DFT results

Bi1 Cu1 Li2 in Fm-3m, No. 225 was studied in PET-MAD-S 1.6 (machine-learned potential), where its lowest optical phonon at the zone centre (negative if imaginary) equals -36.22 cm⁻¹.

Within MACE-MPA-0 (machine-learned potential), Mo1 N2 V1 in R-3m, No. 166 is found to have a lowest optical phonon at the zone centre (negative if imaginary) of -123.2 cm⁻¹.

ordered PdNiGe0.5Si1.5 in Pm, No. 6 was studied in MACE-MPA-0 (machine-learned potential), where its lowest optical phonon at the zone centre (negative if imaginary) equals 94.02 cm⁻¹.

B2 ruthenium aluminide in Pm-3m, No. 221 (+2.4% uniaxial deformation along [001], cell otherwise fixed) was studied in DFT-PBE, where its lowest optical phonon at the zone centre (negative if imaginary) equals 292.9 cm⁻¹.

Al2 Lu1 O6 Y1 in Imm2, No. 44 was studied in MACE-MPA-0 (machine-learned potential), where its lowest optical phonon at the zone centre (negative if imaginary) equals 64.24 cm⁻¹.

Within rVV10, KGaSSe in P-6m2 is found to have a lowest optical phonon at the zone centre (negative if imaginary) of 10.47 cm⁻¹.

Within MACE-MPA-0 (machine-learned potential), Cu3FeSb2 in P4mm is found to have a lowest optical phonon at the zone centre (negative if imaginary) of 71.92 cm⁻¹.

Within DFT-PBEsol, zincblende hafnium monocarbide (under uniaxial strain of +1.2% in the [111] direction) is found to have a lowest optical phonon at the zone centre (negative if imaginary) of 556.9 cm⁻¹.

Within PET-OMAD-S+D3(BJ) (machine-learned potential), Ga1 N7 Sc5 Y1 in Cm, No. 8 is found to have a lowest optical phonon at the zone centre (negative if imaginary) of 109.7 cm⁻¹.

TiSiC2 in P3m1 was studied in DFT-PBE, where its lowest optical phonon at the zone centre (negative if imaginary) equals 49.77 cm⁻¹, its mean electronic relative permittivity equals 12.77 and its long-wavelength refractive index (mean over directions) equals 3.574.

Within SevenNet-l3i5 (machine-learned potential), In2 N5 Sc2 Y1 in Imm2, No. 44 is found to have a lowest optical phonon at the zone centre (negative if imaginary) of 98.71 cm⁻¹.

Within DFT-PBEsol, Hg2STe in P3m1 is found to have a lowest optical phonon at the zone centre (negative if imaginary) of 16.08 cm⁻¹.

Ga1 N2 Y1 in R-3m, No. 166 was studied in PET-MAD-S 1.6 (machine-learned potential), where its lowest optical phonon at the zone centre (negative if imaginary) equals 95.01 cm⁻¹.

ordered Sn0.5Ge2.5N4 in Pm, No. 6 was studied in PET-OMat-S (machine-learned potential), where its lowest optical phonon at the zone centre (negative if imaginary) equals 88.98 cm⁻¹.

AlSb in R-3m (at 2 GPa) was studied in DFT-PBEsol, where its lowest optical phonon at the zone centre (negative if imaginary) equals 68.44 cm⁻¹.

A sheet of WSeTe was studied in DFT-r2SCAN, where its lowest optical phonon at the zone centre (negative if imaginary) equals 140.9 cm⁻¹.